Simulation summary

monoclinic MgHgI4 in P2_1/m, #11, neutral V_I center (site 3 of 4), 24-atom host supercell, chemical potentials taken from the elemental phases | PET-OMat-S+D3(BJ) (machine-learned potential) | formation energy: 2.21 eV